DFT results

gas-phase reaction Si(SiCl3)(OMe)3 → Si(OMe)3 + SiCl3 by r2SCAN-D4//PBE0-D3(BJ) -> bond-breaking enthalpy at 298 K 315.1 kJ mol⁻¹
the gas-phase protolysis WH2Cp2 + CH3OH → WH(CH3O)Cp2 + H2 by ωB97M-V//ωB97X-D3(BJ) (remark: this method missed its lab check on activation energies) -> activation enthalpy ΔH‡ at 298 K for the singlet pathway from isolated reactants 226.8 kJ mol⁻¹
Si(100)-(2×1), with one H on each dimer atom, carrying the product of MoO2Br2 → MoOBr2(H)* + O* (with what it took from the surface in brackets), reaction MoHOBr2* + H2 → MoH2OBr* + HBr, 1.18 nm² cell by r2SCAN+rVV10 -> length of the new Mo-H bond in the product 1.70 Å
pristine tungsten (100) surface, one impact of a neutral 15 eV He atom, incident along the normal, on a line that passes 1.87 Å from W at the top and 1.94 Å from W at the top, slab at 0 K, depths below the host's highest atom, negative above it by r2SCAN molecular dynamics (remark: one trajectory, not a mean) -> nearest-neighbor distance of the projectile at t = 15.4 fs 1.15 Å, nearest-neighbor distance of the projectile at t = 18.5 fs 1.62 Å, nearest-neighbor distance of the projectile at t = 24.3 fs 1.84 Å, nearest-neighbor distance of the projectile at t = 26.9 fs 2.27 Å, nearest-neighbor distance of the projectile at t = 29.4 fs 2.78 Å, nearest-neighbor distance of the projectile at t = 34.4 fs 3.93 Å
baddeleyite-type HfO2, pair made of an O monovacancy and a Ti dopant on a Hf site, charge -2, spin 1, on the O site with 4 Hf at a mean 2.20 Å, about C1 symmetry, nucleus: Hf with 6 O at 2.03 to 2.26 Å, 3.41 Å from the atom with the most spin by PBEsol on HSE06 geometries (remark: hardly checked against measurements for such a metal; the isotropic part lacks core polarization) -> isotropic component of the ¹⁷⁷Hf hyperfine tensor -6.01 MHz, ¹⁷⁷Hf anisotropic hyperfine parameter b (A∥ = a + 2b) -0.35 MHz
Be-Si co-doped wurtzite AlN with 16.7% Be and 16.7% Si on the cation sites, stress-free, one quasi-random Al32Be8Si8N48 cell, single domain by PBEsol (remark: not checked against measurements) -> C11 376 GPa, C12 125 GPa, C13 104 GPa, C33 362 GPa, C44 115 GPa
an isolated pair of neutral Na and Ti atoms, lowest electronic state found, positive if the Ti end is positive by scalar-relativistic r2SCAN -> net electric dipole at a pair distance of 0.9 Å 0.88 D, net electric dipole at a pair distance of 1 Å -0.35 D, net electric dipole at a pair distance of 1.1 Å -0.51 D, net electric dipole at a pair distance of 1.2 Å -0.29 D, net electric dipole at a pair distance of 1.3 Å -0.58 D, net electric dipole at a pair distance of 1.4 Å -0.41 D
rhombohedral Ni3Se2 [R32, No. 155], r2SCAN structure by r2SCAN + SOC -> areal ballistic conductance for transport normal to the (0001) plane 0.386 ×10¹⁵ S/m², areal ballistic conductance for transport normal to the (10-10) plane 0.409 ×10¹⁵ S/m², areal ballistic conductance for transport normal to the (11-20) plane 0.407 ×10¹⁵ S/m², areal ballistic conductance for transport normal to the (10-11) plane 0.414 ×10¹⁵ S/m²
zinc blende SiGe, N dopant on a Si site, an ordered alloy, charge 0, spin 1/2, about Td symmetry, nucleus: Si with 4 Ge at 2.40 to 2.42 Å, 6.2 Å from the atom with the most spin, mean of 12 alike by DD-PBE0 on HSE06 geometries (remark: the isotropic part lacks core polarization) -> Si-29 contact hyperfine constant -12.5 MHz, anisotropic ²⁹Si hyperfine constant b (A∥ = a + 2b) -0.65 MHz
dissociation of adsorbed CHC into C2* and H* on Si-terminated NiSi2(111) by harmonic transition-state theory on optB88-vdW//rev-vdW-DF2 (remark: the same calculation in rev-vdW-DF2 missed its lab check on barriers) -> log10(kf/s⁻¹) at 200 °C 0.4, log10(kf/s⁻¹) at 300 °C 2.7, log10(kf/s⁻¹) at 400 °C 4.2, base-10 logarithm of the per-site reverse rate constant in s⁻¹ at 300 °C and unit coverages 5.7
the reaction CH3N(CH2)CH3* → N(CH3)2* + CH2* on Al-terminated θ-CuAl2(001) by RPBE//rev-vdW-DF2 -> ETS − EIS, with the adsorbed reactant as initial state 1.08 eV
reaction Ni(iPr-amd)* → Ni(CH3CH(CH3)NC(CH2)NCH(CH3)CH3)* + H* on Ni/Si-terminated NiSi(111), iPr-amd: N,N'-diisopropylacetamidinate by optB88-vdW//rev-vdW-DF2 (remark: the same calculation in rev-vdW-DF2 missed its lab check) -> ETS − EIS, with the adsorbed reactant as initial state 1.66 eV
the aqueous cleavage of the Si-Si bond of Si(OH)F2-SiH3 (a cluster model of silicon) by HF2⁻, 3 further explicit waters, etchant at 1 mol/L, associative path by LC-ωPBE-D3(BJ)/SMD//B3LYP-D4 (remark: this method missed its lab check) -> ΔG‡ at 25 °C (maximum rise in G from the reactants or any prior minimum) 77.2 kJ mol⁻¹, per-bond log10 TST rate (rate in s⁻¹) for 1 M etchant at T = 25 °C -0.7
gaseous Nb(OMe), name: methoxoniobium by B2GP-PLYP-D3(BJ)//ωB97X-D3(BJ) (remark: the singlet is spin-contaminated, so the true gap may differ much) -> ΔE_elec(singlet − quintet) 0.49 eV
dissociative ionization of gaseous AlCl3(OH2) to AlCl3⁺ + H2O + 2e⁻ by electron impact by PBE0-D3(BJ)//ωB97X-D3(BJ) (remark: not checked against measurements) -> reaction threshold energy from thermochemistry at 0 K 12.30 eV
the reaction CpH* → (Cp)* + H* on Mo(321) by RPBE//rev-vdW-DF2 -> ETS − EIS, with the adsorbed reactant as initial state 0.31 eV, transition-state level on the energy profile, with the gas-phase reactant as zero -1.10 eV